Computed values

We ran WC on the (110) face of chalcopyrite CdSiSb<sub>2</sub> (6.7 Å thick film) (remark: doubtful: it includes the strain energy of another functional's geometry) and found that its specific surface energy is 0.5 J/m2.
When the (010) surface of Ti6CoCu5 in Cmm2 (12.9 Å film) is calculated with MACE-MPA-0 (machine-learned potential), the specific surface energy is 1.6 J/m2.
We ran WC on the (101) face of tetragonal Ba<sub>3</sub>Lu<sub>2</sub>O<sub>6</sub> in I4/mmm, #139 (4.2 Å thick film) (remark: doubtful: it includes the strain energy of another functional's geometry) and found that its specific surface energy is 0.8 J/m2.
We ran SevenNet-l3i5 (machine-learned potential) on the (010) surface of Ti2N2O in Cmc21 (12.0 Å film) and found that its specific surface energy is 1.1 J/m2.
We ran DFT-r2SCAN on the (110) face of orthorhombic PbCl<sub>2</sub> (7.2 Å thick film) and found that its specific surface energy is 0.2 J/m2.
We ran MACE-MPA-0 (machine-learned potential) on the (100) surface of V8Au in I4/mmm (8.9 Å film) and found that its specific surface energy is 2.6 J/m2.
When the (110) face of NbO-type WN (6.7 Å thick film) is calculated with DFT-HSE06 (remark: doubtful: it includes the strain energy of another functional's geometry), the specific surface energy is 3.7 J/m2.
We ran PET-OMat-S (machine-learned potential) on the (0001) face of hexagonal Co in P6/mmm, #191 (5.6 Å thick film) and found that its specific surface energy is 2.3 J/m2. Measurements on Co (phase not stated) find a mean surface energy of 2.282 J/m² (high temperature, printed temperature unit doubtful).
When the (101) surface of Ti5AlPb2 in I4/mcm (11.6 Å film) is calculated with DFT-HSE06 (remark: doubtful: it includes the strain energy of another functional's geometry), the specific surface energy is 1.6 J/m2.
We ran optB88-vdW on the (010) face of monoclinic Ba<sub>4</sub>Sr<sub>3</sub>Ca<sub>2</sub> in C2/m, #12 (13.3 Å thick film) (remark: doubtful: it includes the strain energy of another functional's geometry) and found that its specific surface energy is 0.4 J/m2.
When the (100) surface of CaPd2PAs in I4mm (6.3 Å film) is calculated with WC (remark: doubtful: it includes the strain energy of another functional's geometry), the specific surface energy is 1.1 J/m2.
We ran vdW-DF3-opt2 on the (10-11) face of AlB2-type ScB<sub>2</sub> (8.5 Å thick film) (remark: doubtful: it includes the strain energy of another functional's geometry) and found that its specific surface energy is 2.7 J/m2.
When the (100) face of tetragonal Y<sub>2</sub>ZrP<sub>3</sub> in I4/mmm, #139 (5.8 Å thick film) is calculated with HSEsol+SOC (remark: doubtful: it includes the strain energy of another functional's geometry), the specific surface energy is 1.8 J/m2.
When the (0001) face of rhombohedral Y<sub>2</sub>Pt<sub>6</sub>P in R-3m, #166 (11.3 Å thick film) is calculated with HISS (remark: doubtful: it includes the strain energy of another functional's geometry), the specific surface energy is 1.0 J/m2.
When the (11-20) surface of Zr2TaMoC4 in R3m (8.0 Å film) is calculated with optB88-vdW (remark: doubtful: it includes the strain energy of another functional's geometry), the specific surface energy is 3.2 J/m2.
When the (11-20) face of rhombohedral CoPdNi<sub>3</sub> in R3m, #160 (6.3 Å thick film) is calculated with DFT (LDA) (remark: doubtful: it includes the strain energy of another functional's geometry), the specific surface energy is 2.8 J/m2.